Computed values

Co2Te3 (C2/m) / r²SCAN+rVV10 / compression modulus 59 GPa